DFT results

1. MnSi2 (space group Cmce): r²SCAN ρ_calc 4.73 g cm⁻³, energy above the convex hull of competing phases 19 meV per atom, E_coh per atom 4.40 eV per atom, N(E_F) 0.09 per eV per atom [lab value: MnSi2 (phase not stated): density 5.24 g/cm³ (286 K)]
2. O5PaV (space group Pba2): r²SCAN O2 release energy 3.46 eV per molecule, weight fraction released as O2 in the first step 1.5 %
3. AlB2O6Y (space group C2/c): r²SCAN formation energy from the elements -3.13 eV per atom
4. Ba2BeO4Sr (space group P-3c1): r²SCAN+rVV10 formation energy from the elements -2.95 eV per atom
5. LiO4PtRh (space group P2/m): DD-RSH-CAM with spin-orbit coupling computed band gap 3.75 eV
6. HfNb2O7 (space group Pa-3): r²SCAN K_0 53 GPa
7. CaO5Ti2(010) surface (space group Pmmn): r²SCAN (remark: about 1.5 eV less on a face of like energy) electron affinity at the semilocal level 3.75 eV, ionisation energy I at the semilocal level 7.28 eV
8. LiMgNiZn3(10-10) surface (space group P63mc): r²SCAN (remark: on (10−10), next to Li, Mg and Zn) r2SCAN activation energy for dissociation of adsorbed H2 0.53 eV, E_a(H2(g) dissociative adsorption, r2SCAN) 0.48 eV, transition-state energy E_TS for dissociative adsorption of H2 (r²SCAN) 0.48 eV